First-principles data

Task: estimate the SCAN result for Mg5PdIn2 [#139] ((001) biaxial strain, ε = +1%) (remark: doubtful).
Answer: electronic DOS in a window of about ±0.2 eV centered on the Fermi energy 0.313 states/eV per atom

Task: estimate the DFT (r2SCAN) result for AuSi2 [#61] ([100]–[001] shear strain: +1.5%).
Answer: energy relative to the unstrained structure 0.693 meV atom⁻¹ and shear stress τ 0.845 GPa

Q: What does DFT (PBEsol) give for CaFeIrGe2 [#5] (remark: doubtful: it relaxed to a cell whose proportions differ from the given one's by over 8%)?
A: The average volume per atom is 17 Å³ per atom.

Task: estimate the DFT (PBEsol) result for AlBN2 [P3m1] (+1.5% biaxial strain in the (0001) plane).
Answer: ε(0) 11